{"formula": "hexagonal GaN(10-10)/PdF4(010) stack", "xc": "r²SCAN+rVV10 with HSE06 band edges", "valence band discontinuity ΔEv (positive if higher in GaN) [eV]": 1.09, "conduction band discontinuity ΔEc (positive if higher in GaN) [eV]": 1.33}
{"formula": "cubic ZnS(110)/BiFeO3(11-20) stack", "xc": "r²SCAN+rVV10 with HSE06 band edges", "valence band discontinuity ΔEv (positive if higher in ZnS) [eV]": 0.865, "conduction band discontinuity ΔEc (positive if higher in ZnS) [eV]": 0.889}
{"formula": "hexagonal BN(0001)/GaP(110) stack", "xc": "r²SCAN+rVV10 with HSE06 band edges", "valence band discontinuity ΔEv (positive if higher in BN) [eV]": -1.30, "conduction band discontinuity ΔEc (positive if higher in BN) [eV]": 2.01}
{"formula": "ZrS2(0001)/ZnTiO3(0001) stack", "xc": "r²SCAN+rVV10 with HSE06 band edges", "valence band discontinuity ΔEv (positive if higher in ZrS2) [eV]": -0.102, "conduction band discontinuity ΔEc (positive if higher in ZrS2) [eV]": -3.19}
{"formula": "SiO2(100) (P41212)/ZnSe(110) stack", "xc": "r²SCAN+rVV10 with HSE06 band edges", "valence band discontinuity ΔEv (positive if higher in SiO2) [eV]": -2.35, "conduction band discontinuity ΔEc (positive if higher in SiO2) [eV]": 2.86}
{"formula": "RbLuS2(10-11)/CuGaS2(110) stack", "xc": "r²SCAN+rVV10 with HSE06 band edges", "valence band discontinuity ΔEv (positive if higher in RbLuS2) [eV]": -0.566, "conduction band discontinuity ΔEc (positive if higher in RbLuS2) [eV]": 0.483}
{"formula": "P63/mmc BN(0001) on I-42d CuInS2(101)", "xc": "r²SCAN+rVV10 with HSE06 band edges", "valence band discontinuity ΔEv (positive if higher in BN) [eV]": -1.26, "conduction band discontinuity ΔEc (positive if higher in BN) [eV]": 3.07}
{"formula": "Pnma SrCaSi(001) on Fd-3m Si(100), fit 2", "xc": "r²SCAN+rVV10 with HSE06 band edges", "valence band discontinuity ΔEv (positive if higher in SrCaSi) [eV]": 0.381, "conduction band discontinuity ΔEc (positive if higher in SrCaSi) [eV]": 0.107}
{"formula": "Cu2ZnSiS4(010)/KPrS2(0001) stack", "xc": "r²SCAN+rVV10 with HSE06 band edges", "remark": "4f levels left out", "valence band discontinuity ΔEv (positive if higher in Cu2ZnSiS4) [eV]": -2.28, "conduction band discontinuity ΔEc (positive if higher in Cu2ZnSiS4) [eV]": -2.66}
{"formula": "RbDyS2(0001)/Y2SiO5(10-1) stack", "xc": "r²SCAN+rVV10 with HSE06 band edges", "remark": "4f levels left out", "valence band discontinuity ΔEv (positive if higher in RbDyS2) [eV]": 2.97, "conduction band discontinuity ΔEc (positive if higher in RbDyS2) [eV]": -0.455}
{"formula": "Cu3VSe4(110)/GaAs(110) stack", "xc": "r²SCAN+rVV10 with HSE06 band edges", "valence band discontinuity ΔEv (positive if higher in Cu3VSe4) [eV]": -0.120, "conduction band discontinuity ΔEc (positive if higher in Cu3VSe4) [eV]": 0.271}
{"formula": "Pmn21 Cu2MgSiS4(010) on P21/c TaON(111)", "xc": "r²SCAN+rVV10 with HSE06 band edges", "valence band discontinuity ΔEv (positive if higher in Cu2MgSiS4) [eV]": 1.41, "conduction band discontinuity ΔEc (positive if higher in Cu2MgSiS4) [eV]": 1.44}
{"formula": "AlInN2(010) [wurtzite (10-10)]/InGaN2(010) [wurtzite (10-10)] stack", "xc": "r²SCAN+rVV10 with HSE06 band edges", "valence band discontinuity ΔEv (positive if higher in AlInN2) [eV]": -0.393, "conduction band discontinuity ΔEc (positive if higher in AlInN2) [eV]": 0.528}
{"formula": "SrCO3(101)/rhombohedral Ga2O3(01-12) stack, fit 2", "xc": "r²SCAN+rVV10 with HSE06 band edges", "valence band discontinuity ΔEv (positive if higher in SrCO3) [eV]": -0.272, "conduction band discontinuity ΔEc (positive if higher in SrCO3) [eV]": 1.50}
{"formula": "PrOCl(001)/SrTiO3(100) stack", "xc": "r²SCAN+rVV10 with HSE06 band edges", "remark": "4f levels left out", "valence band discontinuity ΔEv (positive if higher in PrOCl) [eV]": -1.70, "conduction band discontinuity ΔEc (positive if higher in PrOCl) [eV]": 0.859}
{"formula": "LaLuO3(001)/ScNiSb(110) stack", "xc": "r²SCAN+rVV10 with HSE06 band edges", "valence band discontinuity ΔEv (positive if higher in LaLuO3) [eV]": -3.00, "conduction band discontinuity ΔEc (positive if higher in LaLuO3) [eV]": 3.19}